Computed values

[optB88-vdW] Ge4I5Br3 (Cm) (remark: doubtful: it includes the strain energy of another functional's geometry): enthalpy of mixing ΔH_mix from the P-3m1 end members GeI2 and GeBr2 = 6.859 meV/atom
[HSE06 hybrid DFT] monoclinic Ge4I3Br5 (Cm) (remark: doubtful: it includes the strain energy of another functional's geometry): enthalpy of mixing ΔH_mix from the P-3m1 end members GeI2 and GeBr2 = -1.575 meV/atom
[HSE06 hybrid DFT] trigonal Ge2IBr3 (P-3m1) (remark: doubtful: it includes the strain energy of another functional's geometry): enthalpy of mixing ΔH_mix from the P-3m1 end members GeI2 and GeBr2 = 3.269 meV/atom